Calculated properties

[DFT-r2SCAN] Ti8CoIr (P21/m), +0.75% shear strain between [001] and [100]: DOS within ~0.4 eV of EF = 1.180 states/eV per atom, E_strain = 0.192 meV atom⁻¹, τ_shear = 0.500 GPa
[DFT-PBEsol] Ga (R-3m): DOS within ~0.4 eV of EF = 0.279 states/eV per atom
[GFN1-xTB (tight binding)] Ge₄Si₅C₃ (P3m1, no. 156), under biaxial strain of +1.6% in the (0001) plane, other dimensions fixed: DOS within ~0.4 eV of EF = 0.133 states/eV per atom, E_strain = 5.802 meV atom⁻¹, average in-plane stress (tensile positive) = 3.281 GPa
[DFT-PBEsol] G-phase MnAl₁₂, +0.75% (001) biaxial strain: DOS within ~0.4 eV of EF = 0.302 states/eV per atom, E_strain = 1.137 meV atom⁻¹, average in-plane stress (tensile positive) = 1.503 GPa
[r2SCAN+rVV10] HfPt4Se7Te3 (P3m1), on the lattice of HfSn4Se7Te3: DOS within ~0.4 eV of EF = 0.251 states/eV per atom
[DFT-HSE06] LaNi2O4 (I41/a): DOS within ~0.4 eV of EF = 0.081 states/eV per atom, spin polarisation of the electronic states near the Fermi level = -100 %, highest spin moment of any atom = 0.516 μB
[DFT-r2SCAN] Ta4MnRu (Pmmn): DOS within ~0.4 eV of EF = 0.507 states/eV per atom
[AM05] Cs₂FeF₆ (P3̄m1, no. 164), ferromagnetic: DOS within ~0.4 eV of EF = 0.374 states/eV per atom, spin polarisation of the electronic states near the Fermi level = 65.64 %, highest spin moment of any atom = 3.081 μB
[MS-PBEl] VWS3Se (P3m1), at 2 GPa: DOS within ~0.4 eV of EF = 0.187 states/eV per atom, spin polarisation of the electronic states near the Fermi level = -45.92 %, highest spin moment of any atom = 0.950 μB
[HLE17] Sn₂Sb₂O₇ (C2/m, no. 12): DOS within ~0.4 eV of EF = 0.183 states/eV per atom
[optPBE-vdW] BaSr3Cd4Bi4S2 (Amm2), at 1.5 GPa (remark: doubtful): DOS within ~0.4 eV of EF = 0.374 states/eV per atom
[PBEsol+SOC] Ta2MoAl7Co (Cm): DOS within ~0.4 eV of EF = 0.439 states/eV per atom